First-principles data

Formula & System & Method & Remark & Thermodynamic transition level (-1/-2) with respect to the valence band maximum of orthorhombic HfO$_2$ [eV] \\
\hline
an O vacancy with 2 La in place of 2 Hf beside it near the interface of orthorhombic HfO2(100) on amorphous SiO2 & 0.7 Å into the orthorhombic HfO2 from interface 1 & DFT-r2SCAN & one site in one model; a metastable level in HSE06; includes a wider rearrangement of the stack; the same calculation in HSE06 missed its lab check & 4.09 \\